{"formula": "I₂Mg", "case": "2D sheet", "xc": "DFT-r2SCAN", "calculated smallest direct gap [eV]": 4.712}
{"formula": "Ge₂Si₂TiV", "sg": "F222, orthorhombic", "case": "-1.6% uniaxial strain along [100]", "xc": "DFT-PBE", "lattice constant a [Å]": 4.750, "lattice constant b [Å]": 8.358, "lattice constant c [Å]": 8.632, "density [g/cm³]": 5.818, "mean distance to the nearest neighbour [Å]": 2.552, "shortest distance from Si to its first shell of neighbours [Å]": 2.543}
{"formula": "AgAuSn", "sg": "I4/mmm", "case": "+3% uniaxial strain along [110]", "xc": "MACE-MPA-0 (machine-learned potential)", "volume [Å³/atom]": 21.4}
{"formula": "NbRu₄Ta₃", "sg": "Pmmm, orthorhombic", "case": "at 6 GPa", "xc": "DFT-r2SCAN", "lattice constant a [Å]": 3.033, "lattice constant b [Å]": 6.067, "lattice constant c [Å]": 6.744, "density [g/cm³]": 13.91, "mean distance to the nearest neighbour [Å]": 2.695, "shortest distance from Nb to its first shell of neighbours [Å]": 2.799}